pristine Mo(110) compared to a-HfO2 with a surface OH density of 6.7 per nm², initial uptake of MoCl5 after the inhibitor butanal (100 Pa; a full layer wherever it stays), precursor at 10 Pa by transition-state theory on rev-vdW-DF2//r²SCAN+rVV10 (no better than guessing on published processes) (remark: this method missed its lab check on sticking probabilities; first steps on ideal surfaces, not a film's selectivity; one patch of a glass that a learned potential made; this approach missed its lab check on selectivity; uptake on HfO2 is rough; uptake on Mo(110) is rough) → log10 uptake rate on Mo(110) minus log10 uptake rate on HfO2 at 250 °C -6.5